Simulation summary

## InGaZnO$_4$ (amorphous, quench rate = 270 K/ps), O atom (bonded to 1 Ga and 3 Zn; 3.88 Å from the defect) at interstitial H (charge +1; as a hydroxyl; nearest metals Zn at 2.4 Å, In at 2.6 Å, Ga at 2.6 Å, In at 2.8 Å and In at 2.9 Å)
r2SCAN results
remark: such values missed their lab check; a learned potential made the glass
nuclear quadrupole coupling constant C_Q of ¹⁷O: -3.17 MHz
EFG asymmetry parameter η: 0.72